V₂IrRh₅ (I4/mmm) was studied in DFT-HSE06, where its density of states within about 0.4 eV of the Fermi energy equals 0.408 states/eV per atom, its G_Hill equals 198.3 GPa, its VRH Young's modulus equals 489.9 GPa, its highest zone-center phonon frequency of the computed cell equals 294.2 1/cm, its VIr₃–VRh₃ mixing energy (Pm3̄m endmembers as reference) equals -4.559 meV per atom and its Hill-averaged Poisson ratio equals 0.235.